Computed values

bare monoclinic ZrO2(-111), I atom (bonded to Hf, and to Zr of the surface; I-Hf 2.93 Å, I-surface Zr 3.20 Å) of intact adsorbed HfI4, coverage 0.75 per nm² by PBEsol ΔSCF on r2SCAN+rVV10 geometries (remark: its lab check passed, but had no case like this) → BE(I 3d5/2) relative to E$_{vac}$ of the surface prior to adsorption (single-line experimental calibration) 624.08 eV
($\bar{1}$11)-oriented monoclinic HfO$_2$ after surface hydroxylation (2.3 × 10¹⁴ terminal and 2.3 × 10¹⁴ bridging OH groups/cm²), I atom (in I3Si; bonded to Si, and to Hf of the surface) of reacted SiI4 (split into I3Si (on Hf and O) and I (on Hf)), adsorbed at a surface density of 0.76 × 10¹⁴ per cm² by HSE06 ΔSCF on r2SCAN+rVV10 geometries (remark: its lab check passed, but had no case like this; other products may be lower) → BE(I 3d5/2) relative to E$_{vac}$ of the surface prior to adsorption (single-line experimental calibration) 625.71 eV
bare W(110), I atom (bonded to 3 W of the surface; one of 4 alike) of reacted SiI4 (split into Si (on W) and 4 × I (on W)), coverage 0.88 per nm² by r2SCAN ΔSCF on r2SCAN+rVV10 geometries (remark: its lab check passed, but had no case like this; other products may be lower) → binding energy of the I 3d5/2 photoemission line (zero at the Fermi level, calibrated using one measured line) 620.10 eV
adsorbate-free (111) surface of CoSi$_2$ with Si/Co/Si as its top three atomic layers, I atom (in I3Ti; bonded to Ti, and to Co of the surface) of reacted TiI4 (split into I3Ti (on Co and Si) and I (on Co and Si)), adsorbed at a surface density of 0.91 × 10¹⁴ per cm² by PBEsol ΔSCF on r2SCAN+rVV10 geometries (remark: its lab check passed, but had no case like this; other products may be lower) → binding energy of the I 3d5/2 photoemission line (zero at the Fermi level, calibrated using one measured line) 619.70 eV
Si(100)-(2×1) slab with one NH$_2$ at the same end of every dimer in a row and one H at the opposite end, I atom (bonded to Si; accepting an H bond from N) of intact adsorbed SiH2I2, adsorbed at a surface density of 0.85 × 10¹⁴ per cm² by HSE06 ΔSCF on r2SCAN+rVV10 geometries (remark: its lab check passed, but had no case like this; at best metastable, as a reacted form is lower) → BE(I 3d5/2) relative to E$_{vac}$ of the surface prior to adsorption (single-line experimental calibration) 623.04 eV
bare (111)-oriented copper surface, I atom (bonded to C, and to 3 Cu of the surface) of intact adsorbed CF3I, adsorbed at a surface density of 1.14 × 10¹⁴ per cm² by r2SCAN ΔSCF on r2SCAN+rVV10 geometries (remark: its lab check passed, but had no case like this) → binding energy of the I 3d5/2 photoemission line (zero at the Fermi level, calibrated using one measured line) 620.17 eV